Simulation summary

[r2SCAN+rVV10] C14H15NO2 in P-1: hole mass (at 14° from [101]) = 5.2 m_e, hole mass (at 19° from [01−1]) = 14 m_e, hole mass (at 27° from [10−1]) = 18 m_e
[r²SCAN] InNaSi₂O₆ pyroxene: hole mass (along b) = 2.3 m_e, hole mass (at 16° from c) = 3.0 m_e, hole mass (at 16° from the normal to the bc plane) = 9.5 m_e
[r²SCAN] RhCaTlF₆ in Imma, #74: hole mass (along a) = 1.6 m_e, hole mass (along b) = 35 m_e, hole mass (along c) = 42 m_e
[r²SCAN] Cu₃BaF₉ in Amm2, #38: hole mass (along b) = 1.0 m_e, hole mass (along a) = 7.8 m_e, hole mass (along c) = 8.3 m_e
[r2SCAN+U] Cr₃TiP₆O₂₄ in P1, #1: hole mass (at 29° from the normal to the ac plane) = 7.4 m_e, hole mass (at 12° from the normal to the ab plane) = 10 m_e, hole mass (at 11° from a) = 13 m_e
[r²SCAN] CaTlLiF₆ in P4₂nm, #102: hole mass (in the ab plane) = 2.8 m_e
[r2SCAN+U] MoULi₂O₆ in P1, #1: hole mass (at 12° from [10−1]) = 8.8 m_e, hole mass (at 18° from [1−11]) = 18 m_e, hole mass (at 3° from b) = 45 m_e
[r²SCAN] AcBa₂SbO₆ in R3̄, #148: hole mass (in the ab plane) = 5.2 m_e, hole mass (along c) = 5.4 m_e
[r²SCAN] InPdAgF₆ in P4₂nm, #102: hole mass (in the ab plane) = 6.6 m_e
[r²SCAN] Rb₂MgSe₂O₆ in R3̄m, #166: hole mass (in the ab plane) = 6.9 m_e, hole mass (along c) = 4.4 m_e
[r²SCAN] Mg2HfSnN4 in P2/m: hole mass (at 8° from [101]) = 0.66 m_e, hole mass (along b) = 1.1 m_e, hole mass (at 7° from [10−1]) = 1.9 m_e
[r2SCAN+rVV10] TeSe₂ in C2/m, #12: hole mass (along b) = 0.24 m_e, hole mass (at 11° from the normal to the ab plane) = 0.36 m_e, hole mass (at 11° from a) = 0.61 m_e
[r²SCAN] LaYSb2O8 in I-4: hole mass (in the ab plane) = 5.5 m_e, hole mass (along c) = 5.7 m_e
[r2SCAN+U] BaMgFeF7 in P21/c: hole mass (at 8° from [10−1]) = 30 m_e
[r2SCAN+rVV10] Pu₂NaRb₃Se₆ in C2/m, #12: hole mass (along b) = 4.3 m_e, hole mass (at 2° from the normal to the ab plane) = 8.1 m_e, hole mass (at 2° from a) = 14 m_e
[r2SCAN+rVV10] C₁₃H₁₈N₄O₃ in C2/c, #15: hole mass (along c) = 1.7 m_e